Simulation summary

Within PET-OMat-S (machine-learned potential), HfZrCr3Mo (space group R3m) is found to have a speed of sound (shear waves, polycrystal) of 2.612 km s⁻¹ and a Debye characteristic temperature from elastic data of 348.0 K.
Mg2Si2P3As (space group C2) was studied in DFT-PBEsol, where its speed of sound (shear waves, polycrystal) equals 3.388 km s⁻¹ and its Debye characteristic temperature from elastic data equals 407.1 K.
Within DFT-r2SCAN, HfO8SiSn2 (space group C2/m) is found to have a speed of sound (shear waves, polycrystal) of 4.037 km s⁻¹ and a Debye characteristic temperature from elastic data of 602.3 K.
Within DFT-PBEsol, HfMg2OS3 (space group Cm) is found to have a speed of sound (shear waves, polycrystal) of 2.329 km s⁻¹ and a Debye characteristic temperature from elastic data of 279.0 K.